{"compound": "m-ZrO2", "system": "N interstitial defect, charge +2, spin 1/2, about C1 symmetry, nucleus: Zr with 7 O at 2.02 to 2.26 Å and 1 N at 2.61 Å, 2.61 Å from the atom with the most spin", "method": "DD-PBE0 on HSE06 geometries", "remark": "the isotropic part is numerically unsure by about 3 MHz; the isotropic part lacks core polarization", "⁹¹Zr isotropic hyperfine coupling constant [MHz]": -9.28}